Calculated properties

tetragonal YSc2SnC [No. 123] | r²SCAN | avg. Bader charge (Y) 1.59 e | avg. Bader charge (Sc) 1.52 e | avg. Bader charge (Sn) -2.23 e | avg. Bader charge (C) -2.39 e
tetragonal Sc5Co2Ni [No. 140] | r²SCAN | PDOS(EF) of scandium 3d orbitals per eV per atom of Sc 0.61 | PDOS(EF) of cobalt 3d orbitals per eV per atom of Co 0.50 | PDOS(EF) of nickel 3d orbitals per eV per atom of Ni 0.19
cubic GeTe [No. 225] | r²SCAN+rVV10 | number of electrons in occupied 4s states per Ge atom 1.9 | germanium 4s band centre (filled states only, valence band top at zero) -7.71 eV | number of electrons in occupied 4p states per Ge atom 2.2 | number of electrons in occupied 5s states per Te atom 1.8 | tellurium 5s band centre (filled states only, valence band top at zero) -11.62 eV | number of electrons in occupied 5p states per Te atom 4.1
C7H2N4O4 [P21/c] | HSE06 | computed electronic band gap 2.19 eV
C14 Laves phase KAu2 | r²SCAN | average interband contribution to Im(ε) in the 800–2500 nm range 11
Mn3TeO6 [R-3] | r²SCAN+U | effective mass of conduction electrons within the a–b plane 0.39 mₑ | conduction-band effective mass along c 0.41 mₑ
tetragonal Na3MnH8 [No. 121] | r²SCAN with spin–orbit coupling | Eg (r2SCAN+SOC) 1.82 eV
triclinic AuSe6Br2 [No. 2] | r²SCAN+rVV10 | avg. Bader vol. (Au) 22.2 Å3 | avg. Bader vol. (Se) 26.2 Å3 | avg. Bader vol. (Br) 32.2 Å3